zinc-blende SiGe (F-43m), Cu on Si's site, an ordered alloy, charge -1 / r²SCAN (remark: such values missed their lab check; the ground state's spin is unsure; one k-point can split like atoms by about 0.3 eV) / initial-state Ge 2p binding-energy shift from the perfect crystal (one atom 2.3 Å from the defect's centre, the lower in value of 2 sorts there) -0.94 eV / initial-state Ge 2p binding-energy shift from the perfect crystal (mean over 2 atoms 2.3 Å from the defect's centre, the higher in value of 2 sorts there) -0.70 eV / initial-state Ge 2p binding-energy shift from the perfect crystal (one atom 2.4 Å from the defect's centre) -0.31 eV
diamond-cubic Ge (Fd-3m), B on Ge's site next to Bi on Ge's site, at the measured lattice, charge 0 / r²SCAN (remark: such values missed their lab check; one k-point can split like atoms by about 0.3 eV) / initial-state Ge 2p binding-energy shift from the perfect crystal (mean over 3 atoms 2.7 Å from the defect's centre) -0.06 eV / initial-state Ge 2p binding-energy shift from the perfect crystal (mean over 3 atoms 3.4 Å from the defect's centre) 0.17 eV / initial-state Ge 2p binding-energy shift from the perfect crystal (mean over 5 atoms 4.0 Å from the defect's centre) 0.00 eV / initial-state Ge 2p binding-energy shift from the perfect crystal (mean over 3 atoms 4.8 Å from the defect's centre) -0.08 eV / initial-state Ge 2p binding-energy shift from the perfect crystal (one atom 5.3 Å from the defect's centre) 0.08 eV / initial-state Ge 2p binding-energy shift from the perfect crystal (one atom 5.6 Å from the defect's centre) -0.08 eV